DFT results

## FeCo4 [I4/mmm]
MACE-MPA-0 (machine-learned potential) results
E_f: 0.03 eV per atom

## η2-AlCu [C2/m]
PBEsol results
E_f: -0.24 eV per atom
measured: formation enthalpy -39.9 kJ/mol (η2)